DFT results

crystal & symmetry & theory & longest distance from Al to its first shell of neighbours [Å] \\
\hline
δ-HAlO₂ & Pmn2₁ & PBEsol & 1.994 \\